First-principles data

AlAs (aluminium arsenide) (#216), recoiling Al atom, 144-atom simulation box at 0 K, 4 bonded As neighbours, impulse along [-1 1 0.2] at 43° to the direction towards one of them, Al atom 4.0 Å forward along the recoil axis and 0.6 Å off it / r²SCAN molecular dynamics (remark: not checked against measurements) / threshold displacement energy for any permanent damage: 10.4 eV / E_d (Frenkel defect, not necessarily of the primary knock-on atom): 10.4 eV
amorphous InGaZnO4, reaction Ga-O + NH3 → Ga-NH2 + H-O of one molecule with one Ga-O bond, at one 1.91 Å bond picked for a low transition state, with the attacked Ga bonded to 5 O, and the leaving O to 2 Ga and 1 In at angles of 104° and 105° to the bond, with the molecule beside it, before it reacts / r²SCAN+rVV10 (remark: a learned potential made the glass; other bonds change too) / partial charge of the attacked gallium from Bader analysis: 1.94 e / Bader charge of the leaving oxygen: -1.29 e / AIM charge on the nitrogen atom from the reactant molecule: -1.32 e / QTAIM charge of the transferred H atom: 0.47 e
fluorinated (111) surface of bixbyite Y2O3 bearing 3.1 bridging fluorine atoms per square nanometer, etch step *YF + HCl(g) → *YF-Cl + H (on 1 O), where Cl is shared with Y and Y (HCl splitting its H-Cl bond), at a site with one Y that starts bonded to O at 2.21, O at 2.27, O at 2.30, O at 2.32, O at 2.34 and F at 2.40 Å, 1.94 nm² cell / HSE06-D3(BJ)//r²SCAN+rVV10 (remark: not checked against measurements) / product energy minus the sum of the isolated reactant energies: -2.00 eV
the reaction Si2H6* → SiH3SiH2* + H* on Si-terminated NbSi2(10-12) precovered with 7.8 CH3 per nm², 1.53 nm² cell / rev-vdW-DF2 (remark: this method missed its lab check on clean surfaces' barriers; the surface itself rearranges; the layer rearranges into a higher form than its reference, and a lower one may exist; may include a further rebuilding of the surface; any barrier to entering the layer is left out; only an estimate, as no saddle converged) / E_TS − E(gas-phase reactant): -0.10 eV
monoclinic HfO2 (P21/c), W on Hf's site next to interstitial O, charge -1, spin 1/2, about C1 symmetry, nucleus: W with 8 O at 1.96 to 2.33 Å, part of the defect and with the most spin / DD-PBE0 on HSE06 geometries (remark: transition-metal guests' couplings missed their lab check; much of the isotropic part may be the PAW potential's error; the PAW potential made test molecules' isotropic parts too large; the orbital term is left out, and may be large; the isotropic part lacks core polarization) / isotropic component of the ¹⁸³W hyperfine interaction: -182 MHz
step Rh(CH2CHCH2)(CO)2* + O* → Rh(CO)2* + CH2CHCH2O* on Rh(111) with a preadsorbed O coverage of 7.9 nm⁻², slab area 1.01 × 10⁻¹⁴ cm² per cell / RPBE//rev-vdW-DF2 (remark: the layer rearranges into a higher form than its reference, and a lower one may exist; the barrier may be too high, as the path starts above the reactants' lowest state; the search may have missed a lower arrangement of the layer; the barrier may be too low, as DFT didn't follow the whole path; DFT didn't follow the whole path) / activation energy relative to the separately adsorbed reactants: 1.98 eV
bond scission in Ta(CH3)3Cl2* to give Ta(CH3)2Cl2* and CH3* on Si-terminated TaSi2(10-12) with a pre-existing Ta adlayer of 17.7 atoms per nm², slab area 1.53 × 10⁻¹⁴ cm² per cell / rev-vdW-DF2 (remark: this method missed its lab check on clean surfaces' barriers; the layer has a lower arrangement that the search missed; the surface itself rearranges; the saddle is mainly another motion than the bond's breaking) / E_TS − E(gas-phase reactant): -4.76 eV / ΔΔE_TS (covered − clean, each vs. gas phase): -3.81 eV
a free-standing (10-10) film of 8 cation layers cut from α (corundum, R-3c) Al2O3, indexed on a 4.8 × 4.8 × 13.0 Å cell, 2×1 cell, bare, doped with 1 Y for Al per 123 Å² cell, dopants in the second cation layer / r²SCAN+rVV10 (remark: not checked against measurements) / dopant-induced mean bond-vector change of cation layer 1 (layers counted from the face near the dopants): 0.31 Å / dopant-induced mean bond-vector change of cation layer 2 (layers counted from the face near the dopants): 0.31 Å / dopant-induced mean bond-vector change of cation layer 3 (layers counted from the face near the dopants): 0.11 Å / dopant-induced mean bond-vector change of cation layer 4 (layers counted from the face near the dopants): 0.05 Å / dopant-induced mean bond-vector change of cation layer 5 (layers counted from the face near the dopants): 0.03 Å / dopant-induced mean bond-vector change of cation layer 6 (layers counted from the face near the dopants): 0.01 Å